Computed values

ZrNi2SiGe (I4mm) / DFT (LDA) / D(E) averaged from about 0.4 eV below to about 0.4 eV above EF: 0.627 states/eV per atom
intermetallic Cu3IrCd8 (Pm-3m), same cell size and shape as Cu3IrIn8 / DFT-HSE06 / D(E) averaged from about 0.4 eV below to about 0.4 eV above EF: 0.352 states/eV per atom